Simulation summary

## an α-In2Se3-type monolayer of In2Se3, at -1% biaxial strain, uniform polarization reversal at fixed lattice, starting with the fourfold metal below and sixfold above, s is the path length over all atoms
r2SCAN+rVV10 results
remark: not checked against measurements
electrostatic potential discontinuity Δφ(s = 1.9 Å), upper vacuum minus lower: -0.61 V
electrostatic potential discontinuity Δφ(s = 2.21 Å), upper vacuum minus lower: -0.35 V
electrostatic potential discontinuity Δφ(s = 2.53 Å), upper vacuum minus lower: 0.00 V